Computed values

Formula, Symmetry, Functional, Remark, Theoretical bandgap energy [eV]
YZrPt6, "P4/mmm, #123", r²SCAN, -, 0.00
BaMg4Sn2, "P42/mnm, #136", r²SCAN, -, 0.00
CuAuS, "Cmme, #67", HSEsol, -, 2.48
holmium tin oxide pyrochlore, -, r2SCANh, 4f levels left out, 4.51
BaMgTe2O7, "Ama2, #40", HSE06, -, 3.93
Sc2GeSe4, "C2/m, #12", HSE06, -, 1.02
La4Ga6O15, "Ima2, #46", DD-r2SCANH with spin-orbit coupling, -, 5.90
B8O, "Cm, #8", HSE06, -, 3.15